## La2O3(0001) (hexagonal, hydroxylated, 10.0 OH/nm²), reaction O-H* + HfCl4 → O-HfCl3* + HCl at a full inhibitor layer of aniline (bound by aniline + OH* → C6H6N* + H2O; 3.3 per nm²), less one molecule per cell,, 1.20 nm² supercell
r2SCAN+rVV10 results
remark: not checked against measurements; from a constrained structure, not a true saddle; the slab has a lower form; the surface has many forms, and lower ones may exist; the true top may be higher
ΔETS (vs. separated reactants): -1.16 eV
activation energy from the adsorbed state: 0.58 eV
transition-state energy difference between the inhibited and uninhibited surfaces (inhibited − uninhibited, each at its best site): 1.32 eV

## amorphous SiO2 with 4.1×10¹⁴ OH/cm², reaction RuCpEt(CO)2 → Ru(C5H5)Et(CO)* + CO (RuCpEt(CO)2 = dicarbonyl(cyclopentadienyl)(ethyl)ruthenium) at a full inhibitor layer of bis(dimethylamino)dimethylsilane (bound by SiMe2(NMe2)2 + H* → SiC4H12N* + C2H7N; 2.1 per nm²), less one molecule per cell,, 1.45 nm² supercell
rev-vdW-DF2//r2SCAN+rVV10 results
remark: not checked against measurements; from a constrained structure, not a true saddle; one patch of a glass that a learned potential made; the reference layer relaxed to a lower form; the slab has a lower form
ΔETS (vs. separated reactants): 2.03 eV
activation energy from the adsorbed state: 2.75 eV
transition-state energy difference between the inhibited and uninhibited surfaces (inhibited − uninhibited, each at its best site): 0.62 eV

## TiN(111), with a full layer of O in the places of the next N, and H on one O in three, carrying the product of Ru(chd)(CO)3 → Ru(chd)(CO)2* + CO, reaction Ru(chd)(CO)2* + H2 → Ru(chd)(CO)2(H2) (which leaves the surface), 0.93 nm² supercell
RPBE//r2SCAN+rVV10 results
remark: not checked against measurements
activation energy from the adsorbed state: 0.19 eV
ΔETS (vs. separated reactants): 0.19 eV
reaction energy from the separated reactants to the adsorbed products: -0.45 eV
ΔE_rxn (separated reactants → separated products): -0.67 eV
energy required to desorb the gaseous product: -0.22 eV

## NH2/NH-terminated amorphous Si3N4 (4.3 NH2/nm², 4.3 NH/nm²), reaction [C6H5O]* + Hf(NMe2)4 → NMe2* + [C6H5O]Hf(NMe2)3 (Hf(NMe2)4 = tetrakis(dimethylamido)hafnium) at a full inhibitor layer of phenol (bound by phenol → C6H5O* + H*; 1.7 per nm²), less one molecule per cell,, 10 Pa gas pressure, 1.16 nm² cell
transition-state theory on optB88-vdW//r2SCAN+rVV10 results
remark: not checked against measurements; from a constrained structure, not a true saddle; its edge-sharing tetrahedra may be unusually reactive; one patch of a glass that a learned potential made; the slab has a lower form; with estimated vibrations
log10 of the surface reaction rate constant relative to the adsorbed state, k in s⁻¹, T = 250 °C: 0.3

## bare NiSi(010), in the setting Pnma, whose b is the shortest axis, MoCl5 adsorbed on a full inhibitor layer of butanethiol (bound by BuSH → C4H9S* + H*; 4.4 per nm²), less one molecule per cell,, 1.13 nm² cell
transition-state theory on optB88-vdW//r2SCAN+rVV10 results
remark: not checked against measurements; the reference layer relaxed to a lower form; the slab has a lower form; with estimated vibrations
Arrhenius activation energy for molecular desorption (400 °C): 1.59 eV
log10(k_des/s⁻¹) for molecular desorption at 250 °C: 2.2
log10(k_des/s⁻¹) for molecular desorption at 400 °C: 5.6
log10(k_des/s⁻¹) for molecular desorption at 550 °C: 7.8

## bare Cu(111), reaction HfCl4 → HfCl3* + Cl* at a full inhibitor layer of 1-hexene (bound by BuCHCH2 → C6H11* + ½ H2; 2.7 per nm²), less one molecule per cell,, 1.48 nm² cell
rev-vdW-DF2//r2SCAN+rVV10 results
remark: not checked against measurements; the inhibitors move aside, over an unknown barrier
ΔETS (vs. separated reactants): -0.97 eV
activation energy from the adsorbed state: 0.19 eV
transition-state energy difference between the inhibited and uninhibited surfaces (inhibited − uninhibited, each at its best site): -0.34 eV
reaction energy from the separated reactants to the adsorbed products: -0.97 eV

## Si0.5Ge0.5(100)-2×1 surface with one hydrogen atom bonded to each end of every dimer, reaction Si-H* + PH2(tBu) → Si-PH(tBu)* + H2 (PH2(tBu) = (tert-butyl)phosphine), 1.22 nm² supercell
HSE06-D3(BJ)//r2SCAN+rVV10 results
remark: not checked against measurements; one random arrangement of the alloy; the gaseous product is hardly bound there
reaction energy from the separated reactants to the adsorbed products: -0.24 eV

## amorphous HfO2 with 6.7×10¹⁴ OH/cm², methoxo(methyl)bis(methylcyclopentadienyl)hafnium adsorbed on a full inhibitor layer of ethanol (bound by EtOH + OH* → C2H5O* + H2O; 5.9 per nm²), 1.19 nm² supercell
rev-vdW-DF2//r2SCAN+rVV10 results
remark: not checked against measurements; one patch of a glass that a learned potential made
adsorption energy of the intact molecule, negative when bound: -0.72 eV

## Cu2O(100) with 5.6 bridging OH per nm² (a model of copper's native oxide), carrying the product of Mo(cht)(CO)3 → Mo(cht)(CO)2* + CO, H2 adsorbed, 1.43 nm² supercell
transition-state theory on optB88-vdW//r2SCAN+rVV10 results
remark: not checked against measurements; the reference surface relaxed to a lower form
Arrhenius activation energy for molecular desorption (250 °C): 0.03 eV
log10(k_des/s⁻¹) for molecular desorption at 150 °C: 12.2
log10(k_des/s⁻¹) for molecular desorption at 250 °C: 12.3
log10(k_des/s⁻¹) for molecular desorption at 350 °C: 12.3
log10(k_des/s⁻¹) for molecular desorption at 450 °C: 12.3

## clean tantalum (110) surface, reaction MoCl5 → MoCl4* + Cl* at a full inhibitor layer of aniline (bound by aniline → C6H6N* + ½ H2; 2.4 per nm²), less one molecule per cell,, 10 Pa gas pressure, 1.23 nm² cell
transition-state theory on r2SCAN+rVV10 results
remark: not checked against measurements; the product can fall back, so it assumes a further step that takes 1 s; with estimated vibrations
log10 of the net rate per site in s⁻¹ at 250 °C, for this reaction in the absence of competing ones: -1.3
log10 of the net rate per site in s⁻¹ at 400 °C, for this reaction in the absence of competing ones: -1.0
log10 of the net rate per site in s⁻¹ at 550 °C, for this reaction in the absence of competing ones: -0.8

## clean tungsten (110) surface, (cyclopentadienyl)trimethoxohafnium adsorbed on a full inhibitor layer of butanethiol (bound by BuSH → C4H9S* + ½ H2; 6.1 per nm²), 10 Pa gas pressure, 1.48 nm² cell
transition-state theory on r2SCAN+rVV10 results
remark: not checked against measurements; with estimated vibrations
lg θeq for molecular adsorption at 250 °C, with no reactions considered: -11.0

## Cp2MoH2-exposed amorphous TiO2 (4.1 OH·nm⁻²) carrying O-MoH(C5H5)2* from reaction with O-H*, with H2 released, reaction MoH(C5H5)2* + H2 → MoH2(C5H5)* + CpH, 10 Pa gas pressure, 1.46 nm² cell
transition-state theory on HSE06-D3(BJ)//r2SCAN+rVV10 results
remark: not checked against measurements; a lower path may exist; one patch of a glass that a learned potential made; the adsorbed and transition states count from slightly different forms of the surface; the reference surface relaxed to a lower form; the surface rearranged as it relaxed; with estimated vibrations
log10 of the surface reaction rate constant relative to the adsorbed state, k in s⁻¹, T = 250 °C: -5.7